## reaction Ti(CH3NCH2)* → Ti* + CH3NCH2* on Si/Ti-terminated C54-TiSi2(131) (axes a < b < c)
r2SCAN+rVV10//rev-vdW-DF2 results
remark: this method puts whole depositions too far uphill
reaction energy with each species adsorbed separately: 0.35 eV

## gas-phase protolytic release of cyclopentadiene from CpRu(CO)2Et by CH3SH, leaving Ru(C2H5)(CH3S)(CO)2
transition-state theory with Eckart tunneling on PBE0-D3(BJ)//ωB97X-D3(BJ) results
remark: the same calculation in ωB97M-V missed its lab check on rates; part of the path wasn't followed, so the barrier may be higher
log10(k∞/cm³ molecule⁻¹ s⁻¹) at 100 °C: -28.5
log10(k∞/cm³ molecule⁻¹ s⁻¹) at 200 °C: -25.7
log10(k∞/cm³ molecule⁻¹ s⁻¹) at 300 °C: -23.8
log10(k∞/cm³ molecule⁻¹ s⁻¹) at 400 °C: -22.5

## Sc,Mo-codoped polar orthorhombic Hf0.5Zr0.5O2 (Pca2₁) with 12.5% Sc and 6.25% Mo on the cation sites, stress-free, Hf13Zr13Sc4Mo2O64 SQS supercell, one configuration
LDA results
remark: not checked against measurements
bulk modulus (Voigt–Reuss–Hill average): 206 GPa
Hill-averaged shear modulus: 105 GPa

## YF3(010) with one added YF3 unit, reaction Y(acac)2* + F* → YF(acac)2(g) at the added Y atom (originally bonded to 6 F), 1.66 nm² cell
rev-vdW-DF2//r2SCAN+rVV10 results
remark: not checked against measurements
etch product desorption energy: 2.09 eV

## amorphous In-Zn mixed oxide with a molar In-to-Zn ratio of 1:5, In atom (bonded to 6 O; 3.91 Å from the defect) at interstitial H (charge -1; as H on metal; nearest metals Zn at 1.7 Å, Zn at 1.7 Å, Zn at 2.9 Å, Zn at 3.1 Å and Zn at 3.2 Å)
HSE06 on r2SCAN geometries results
remark: such values missed their lab check, which had only other elements; a learned potential made the glass; usually not the lowest form at this charge
¹¹⁵In quadrupolar coupling constant C_Q: 147 MHz

## O3 adsorbed on fluorinated hexagonal La2O3(0001), with 15.0 F per nm², coverage 0.83 per nm², intact
r2SCAN+rVV10 results
remark: one of several forms of this termination; the surface is metastable, as it has a lower form; a bond of the surface opens
shortest O-La bond length between adsorbate and surface: 2.52 Å
largest change in O–O bond distance upon adsorption: 0.195 Å

## amorphous In-Ga mixed oxide with a molar In-to-Ga ratio of 1:5, Ga atom (bonded to 4 O; 3.39 Å from the defect) at an O vacancy (charge 0; the missing O was bonded to 2 In and 2 Ga; nearest metals Ga at 1.0 Å, Ga at 2.2 Å, In at 2.2 Å, In at 2.8 Å and Ga at 3.2 Å)
r2SCAN results
remark: not checked against measurements; a learned potential made the glass; with the core hole its sign may differ
initial-state chemical shift of the Ga 1s binding energy from its mean in the defect-free film: 0.31 eV
initial-state gallium 1s core-electron binding energy minus that of the same atom without the defect: 0.05 eV

## the reaction SiH2Cl2* → SiH2Cl* + Cl* on Co/Si-terminated CoSi(100) precovered with 2.6 acac per nm², 1.56 nm² cell, acac: acetylacetonate
harmonic transition-state theory on rev-vdW-DF2 results
remark: this method missed its lab check on clean surfaces' barriers; the barrier may be too low, as DFT didn't follow the whole path
log10(k_rev/s⁻¹) at 300 °C, per site at unit coverages: 0.9
base-10 logarithm of the reaction probability per incident gas molecule at 300 °C, if not blocked by the layer: -8.4

## single H trapped at an O vacancy in amorphous In–W–O with an In:W cation ratio of 14:1, mean of the values at the individual sites
HSE06 (relaxed in HSE06) results
remark: a learned potential made the glass; not checked against measurements; leaves out levels buried in the valence band, so may be too shallow; some of its traps are shallow in r2SCAN, and may ionise in a larger cell
filled KS defect level vs. CBM, q = -1: -0.70 eV

## Si-I, substitutional Ca dopant (Ca_Si)
HSE06 results
remark: a charge may not be stable; not converged with the cell's size
ZPL energy for hole capture by the -1 charge state: 0.60 eV

## wurtzite GaN [P63mc], Ge on Ga's site next to a vacancy of N, net spin 1 μB at charge +1 and 0 μB at charge 0
DD-r2SCAN results
remark: such values missed their lab check
PL FWHM (0 K, hole capture, initial charge 0): 0.38 eV

## Cu(P(CH3)3)Cp adsorbed on Al-terminated θ-CuAl2(001) precovered with 6.0 C2H5 per nm², surface cell area 1.83 nm²
r2SCAN+rVV10//rev-vdW-DF2 results
remark: the same calculation in rev-vdW-DF2 missed its lab check on clean surfaces; the search may have missed a lower arrangement of the layer; it binds differently on the clean surface
adsorption energy difference from the bare surface (positive if weaker): 1.19 eV

## beta-Si3N4, C replacing Si paired with Ge replacing Si (C_Si–Ge_Si), charge +1, spin 1/2, about C1 symmetry, nucleus: N with 3 Si at 1.74 to 1.75 Å, 2.79 Å from the atom with the most spin
PBEsol on HSE06 geometries results
¹⁴N Fermi contact hyperfine constant: 4.78 MHz
¹⁴N anisotropic hyperfine constant b (A∥ = a + 2b): 4.65 MHz
¹⁴N quadrupole coupling constant e²qQ/h: -1.58 MHz
Voronoi spin population of the atom: 0.086 electrons

## Zr [P63/mmc], (10-11) cleavage, fracture between adjacent planes of atoms initially 2.06 Å apart
r2SCAN results
remark: r2SCAN probably overstates the clean faces' magnetism
unrelaxed E_sep (opening δ = 1.05 Å): 1.262 J m-2
unrelaxed E_sep (opening δ = 1.4 Å): 1.777 J m-2
unrelaxed E_sep (opening δ = 1.9 Å): 2.386 J m-2
unrelaxed E_sep (opening δ = 2.6 Å): 2.970 J m-2
unrelaxed E_sep (opening δ = 3.6 Å): 3.369 J m-2
unrelaxed cleavage energy at full separation: 3.517 J m-2

## isolated Ni adatom on Ag(111) at an A step (square microfacet)
r2SCAN+rVV10 results
remark: functionals disagree on its spin
distance to the closest Ag atom at the foot of the step: 2.53 Å
AIM atomic charge at the step's foot: 0.13 e
magnitude of the Hirshfeld spin moment at the step's foot: 1.02 μ_B

## amorphous InGaZnO_x (In/Ga/Zn molar ratio 1/2/1), H atom (neighbours Zn at 1.64 Å (which has 3 O), Ga at 1.86 Å (4 O); nearest O at 2.41 and 2.54 Å) at interstitial H (charge -1; as H on metal; nearest metals Zn at 1.6 Å, Ga at 1.9 Å, Ga at 3.0 Å, Ga at 3.1 Å and Ga at 3.2 Å)
r2SCAN results
remark: such values missed their lab check, which had only other elements; a learned potential made the glass; usually not the lowest form at this charge
²H C_Q: 0.061 MHz
asymmetry ηQ of the quadrupole coupling tensor: 0.32